{"compound": "Li3Ag2F5", "space_group": "Immm", "system": "(001) biaxial strain, ε = +0.8%", "method": "PBEsol", "longest Ag–neighbour distance in the first coordination sphere [Å]": 2.593, "out-of-plane strain ε⊥ for the (001) orientation [%]": -0.640}